First-principles data

| compound | symmetry | case | method | result |
|---|---|---|---|---|
| BrCsF | I4/mmm, no. 139 | -1.5% biaxial strain in the (001) plane | GGA-PBEsol | volume 29 Å³/atom |
| ordered ZrSe0.25Te1.75 | P3m1, no. 156 | - | rev-vdW-DF2 | formation energy -0.8 eV/atom |
| CdHgSe4Zn2 | P3m1, no. 156 | - | PET-OMAD-S (machine-learned potential) | formation energy -0.5 eV/atom |
| AlAs6Ga5 | C222, no. 21 | - | HSE06@PBE | calculated band gap 1.0 eV |
| Se6SnTaTi | - | 2D form, on the lattice of TiSnTaS6 | optB88-vdW | density of states within about 0.2 eV of the Fermi level 0.234 states/eV per atom |
| Ga2GeI2Pb | - | 2D form | GGA-PBE | density of states within about 0.2 eV of the Fermi level 0.533 states/eV per atom |
| Cd2MgS2Se | P3m1, no. 156 | - | LDA | volume 24 Å³/atom |
| InN4Sc2Y | Pmm2, no. 25 | -1% biaxial strain in the (001) plane | rSCAN | mean electron effective mass 0.31 m_e |